## w-AlN, complex formed by a Hf-for-Al substitution and a Ga-for-Al substitution, charge 0, spin 1/2, about C1 symmetry, nucleus: Al with 4 N at 1.87 to 1.90 Å, 5.34 Å from the atom with the most spin
r2SCAN on HSE06 geometries results
aluminum-27 nuclear quadrupole coupling eQV_zz/h: 2.26 MHz
net unpaired spin inside the atomic Voronoi polyhedron: 0.008 electrons